Computed values

Calculations on CrZnAl2 intermetallic (I4/mmm, tetragonal) with r2SCAN yield a reflectivity (450 nm) of 61 %, a reflectivity (550 nm) of 56 %, a reflectivity (633 nm) of 54 % and a reflectivity (650 nm) of 53 %. Calculations on Ag2Au4Ga3 intermetallic (Cmce, orthorhombic) with r2SCAN yield a reflectivity (450 nm) of 65 %, a reflectivity (550 nm) of 72 %, a reflectivity (633 nm) of 75 % and a reflectivity (650 nm) of 75 %. Calculations on Y3HfPd12 (P4/mmm) with r2SCAN yield a reflectivity (450 nm) of 60 %, a reflectivity (550 nm) of 54 %, a reflectivity (633 nm) of 51 % and a reflectivity (650 nm) of 50 %. Calculations on ScRhIrAl (F-43m) with r2SCAN yield a reflectivity (450 nm) of 38 %, a reflectivity (550 nm) of 47 %, a reflectivity (633 nm) of 59 % and a reflectivity (650 nm) of 60 %. With r2SCAN, we obtain for NiPdPtAu intermetallic (P4mm, tetragonal) a reflectivity (450 nm) of 60 %, a reflectivity (550 nm) of 67 %, a reflectivity (633 nm) of 70 % and a reflectivity (650 nm) of 70 %. Calculations on Y3SnSe2 (yttrium tin selenide) (Immm, orthorhombic) with r²SCAN+rVV10 yield a reflectivity (450 nm) of 37 %, a reflectivity (550 nm) of 35 %, a reflectivity (633 nm) of 34 % and a reflectivity (650 nm) of 33 %. With r2SCAN, we obtain for CaNiCuSi2 (calcium nickel copper silicide) (I-4m2, tetragonal) a reflectivity (450 nm) of 38 %, a reflectivity (550 nm) of 36 %, a reflectivity (633 nm) of 47 % and a reflectivity (650 nm) of 51 %. Calculations on HfNiPdZn intermetallic (F-43m, cubic) with r2SCAN yield a reflectivity (450 nm) of 39 %, a reflectivity (550 nm) of 40 %, a reflectivity (633 nm) of 41 % and a reflectivity (650 nm) of 42 %.